Simulation summary

Crystal & Space group & Method & Shear modulus (Hill average) [GPa] & Young's modulus (Hill average) [GPa] & Elastic constant C11 [GPa] & Elastic constant C12 [GPa] & Elastic constant C13 [GPa] & Elastic constant C33 [GPa] \\
\hline
PbO & P42/mmc & r2SCAN & 14.74 & 41.18 & 102.4 & 16.48 & 59.90 & 184.7 \\